{"compound": "the gas-phase reaction AlMe2(iPr) → AlHMe2 + propene", "method": "PBE0-D3(BJ)", "remark": "not checked against measurements", "enthalpy of reaction at 298 K [kJ/mol]": 110.7, "reaction entropy at 298 K and 1 bar [J/(mol K)]": 151}
{"compound": "gas-phase reaction RuCp(dmpd) + NH3 → Ru(dmpd)(NH2) + CpH", "system": "dmpd: 2,4-dimethylpentadienyl", "method": "ωB97M-V//PBE0-D3(BJ)", "remark": "not checked against measurements", "enthalpy of reaction at 298 K [kJ/mol]": 244.4, "Gibbs free energy of reaction at 298 K and 1 bar [kJ/mol]": 233, "Gibbs free energy of reaction at 500 K and 1 bar [kJ/mol]": 225, "Gibbs free energy of reaction at 700 K and 1 bar [kJ/mol]": 217}
{"compound": "gas-phase reaction Si(iBu)F3 → SiHF3 + Me2C=CH2", "method": "ωB97M(2)//PBE0-D3(BJ)", "remark": "not checked against measurements", "enthalpy of reaction at 298 K [kJ/mol]": 123.9}
{"compound": "bimolecular gas-phase exchange NbI5 + Zn(C2H5)2 → Nb(C2H5)I4 + Zn(C2H5)I", "method": "PBE0-D3(BJ)//ωB97X-D3(BJ)", "remark": "not checked against measurements", "ΔH_rxn at 298 K [kJ/mol]": -68.3}
{"compound": "gas-phase reaction AlH2(dmap) → AlH(CH3N(CH2)CH2CH(CH3)O) + H2", "system": "dmap: 1-dimethylamino-2-propoxide", "method": "RPBE//PBE0-D3(BJ)", "remark": "the same calculation in ωB97M-V missed its lab check", "enthalpy of reaction at 298 K [kJ/mol]": 91.3}
{"compound": "gas-phase reaction Rh(CH2CHCH2)(CO)2 → Rh(CO)2 + CH2CHCH2", "method": "optB88-vdW//PBE0-D3(BJ)", "remark": "not checked against measurements", "enthalpy of reaction at 298 K [kJ/mol]": 309.9}
{"compound": "the gas-phase abstraction Ru(EtCp)2 + H → Ru(cyclo[C(CHCH3)CHCHCHCH])(EtCp) + H2", "method": "PW6B95-D3(BJ)//ωB97X-D3(BJ)", "remark": "the same calculation in ωB97M-V missed its lab check on transition metals' reaction enthalpies", "ΔH_rxn at 298 K [kJ/mol]": -62.3}
{"compound": "vapor-phase abstraction reaction of IrCl3 with hydrogen atoms producing IrCl2 and HCl", "method": "r2SCAN-D4//ωB97X-D3(BJ)", "remark": "the same calculation in ωB97M-V missed its lab check on transition metals' reaction enthalpies; strong spin-orbit coupling is left out", "ΔH_rxn at 298 K [kJ/mol]": -167.2}
{"compound": "gas-phase reaction Si(nPr)(OMe)3 + H2O → Si(nPr)(OH)(OMe)2 + MeOH", "method": "CCSD(T)//PBE0-D3(BJ)", "remark": "not checked against measurements", "enthalpy of reaction at 298 K [kJ/mol]": 3.0}
{"compound": "gas-phase reaction InMe3 + NH3 → InMe2(NH2) + CH4", "method": "ωB97M(2)//PBE0-D3(BJ)", "remark": "not checked against measurements", "enthalpy of reaction at 298 K [kJ/mol]": -48.2}
{"compound": "gas-phase silylation WH2Cp2 + SiH4 → WH2(SiH3)Cp + CpH", "method": "ωB97M-V//ωB97X-D3(BJ)", "remark": "not checked against measurements; a ground state's spin is unsure; strong spin-orbit coupling is left out", "ΔH_rxn at 298 K [kJ/mol]": 300.4, "Δ_rG(100 °C, 1 bar) [kJ/mol]": 268.6, "Δ_rG(200 °C, 1 bar) [kJ/mol]": 260.1, "Δ_rG(300 °C, 1 bar) [kJ/mol]": 251.4, "Δ_rG(400 °C, 1 bar) [kJ/mol]": 242.8}
{"compound": "vapor-phase abstraction reaction of SiHF3 with hydrogen atoms producing SiF3 and H2", "method": "r2SCAN-D4//ωB97X-D3(BJ)", "ΔH_rxn at 298 K [kJ/mol]": -29.1}